Computed values

Q: What does r2SCAN on r2SCAN+rVV10 geometries give for a free-standing (001) film of 6 cation layers cut from monoclinic (P21/c) ZrO2 (2×1 cell, bare, doped with 1 Be for Zr and 1 O vacancy per 54 Å² cell, dopants in the middle layers) (remark: not checked against measurements; the doped film is only metastable)?
A: The incorporation energy per Be dopant from wurtzite BeO, with monoclinic ZrO2 as by-product is 2.419 eV per Be and the unsigned change in vacuum-level step relative to the undoped film is 0.27 eV.